At the DFT (PBE) level, NbWO$_{5}$ (niobium tungsten oxide) (space group Amm2) (remark: doubtful) shows an electronic density of states near the Fermi level (within about 0.4 eV) of 0.357 states/eV per atom.

According to DFT-LDA, GaAlAs$_{2}$ (gallium aluminum arsenide) (space group P3m1) has a Voigt–Reuss–Hill shear modulus of 43.14 GPa, an isotropic Young's modulus in the Voigt–Reuss–Hill (VRH) scheme of 108.3 GPa, a stiffness matrix element C11 of 137.6 GPa, a stiffness matrix element C12 of 48.72 GPa and a stiffness matrix element C13 of 33.41 GPa.

At the HSE03 level, w-boron nitride shows a calculated band gap of 6.3 eV. Experimentally, BN (hexagonal, P63/mmc) has a band gap of 6.4 eV (approximate).

At the PBE+D3(BJ) level, GeO$_{4}$Si (space group I4$_{1}$md) (+1% (001) biaxial strain) shows a V/N of 9 A^3/atom.

According to LAK, Pb$_{2}$FeNbO$_{6}$ (lead iron niobium oxide) (space group P4/mmm) has an electronic density of states near the Fermi level (within about 0.2 eV) of 0.060 states/eV per atom, a DOS spin polarization near E$_{F}$ of -23.92 % and a max. atomic spin moment m$_{s}$ of 4.159 μB. When PbFe0.5Nb0.5O3 (alloy, rhombohedral perovskite, R3) is measured, the ordered moment is 2.55 μB (polycrystal, for Fe, 4.2 K, neutron diffraction).

According to DFT (PBE), an ultrathin sheet of vanadium rhenium sulfide VReS₄ (+4.5% uniaxial strain along a shortest lattice vector) has an IP of 5.6 eV.

At the SCAN level, Mn$_{2}$O$_{7}$SiTe (space group Cm) shows a magnetic moment of 0.7 μB per atom.

At the PET-MAD-S 1.6 (machine-learned potential) level, PbHgSeTe (space group R3m) shows a stiffness matrix element C11 of 59.18 GPa, a stiffness matrix element C12 of 43.32 GPa, a stiffness matrix element C13 of 35.54 GPa, a stiffness matrix element C33 of 67.53 GPa and a stiffness matrix element C44 of 4.39 GPa.

At the r2SCAN meta-GGA level, the Fe-Co-Pt compound Fe$_{6}$CoPt (space group P4/mmm) shows a magnetic moment of 2.4 μB per atom.

At the DFT (PBEsol) level, MoO$_{9}$Te$_{2}$ (space group P$\bar{3}$m1) (9 GPa) shows a V/N of 13 A^3/atom.

According to DFT (PBE), BCCo (space group P$\bar{6}$m2) (1.5 GPa) has an electronic density of states near the Fermi level (within about 0.2 eV) of 1.004 states/eV per atom, a mean Fermi speed of 1.941 10⁵ m/s, a DOS spin polarization near E$_{F}$ of -86.56 % and a max. atomic spin moment m$_{s}$ of 1.570 μB.

At the WC level, a sheet of AuBr (+3% uniaxial strain in its plane, at right angles to a shortest lattice vector) shows an IP of 5.2 eV.